Computed values

Crystal  Symmetry  Case  Functional  Remark  Maximum S²σ/τ at room temperature [×10¹⁰ W/(m K² s)]  Maximum S²σ/τ at 600 K [×10¹⁰ W/(m K² s)]  Maximum S²σ/τ at 900 K [×10¹⁰ W/(m K² s)]
PrTeCl  P4/nmm  p-type conduction  r2SCAN+SOC  The undoped crystal's own electrons and holes change the coefficient by 10 μV/K or more up to 10¹⁸ per cm³ at 600 K and up to 10¹⁹ at 900 K, and the second set's often at heavier doping and lower temperature too. Those values hang on the gap, and on giving electrons and holes the same relaxation time. r2SCAN usually makes a gap too narrow. In the DFT code and without spin-orbit coupling, HSE06 gives these bands a gap of 1.01 eV  4.5  13  22
GaBiO2S  P4mm  electrons as charge carriers  r2SCAN+SOC  -  2.5  7.9  15